At the LAK level, Y2CN2O2 in No. 194 (+0.75% uniaxial strain parallel to [0001]) shows a calculated min. direct gap of 4.231 eV.

According to SevenNet-0 (machine-learned potential), Au2NiIn in No. 119 (remark: without LO-TO splitting) has a top zone-centre optical mode of 136 cm⁻¹.

According to LDA+U, SrAu2O2 in No. 141 (remark: without LO-TO splitting) has a top zone-centre optical mode of 575 cm⁻¹.

At the DFT-PBEsol level, LuZrF6 in No. 225 shows a VRH Poisson's ratio of 0.361.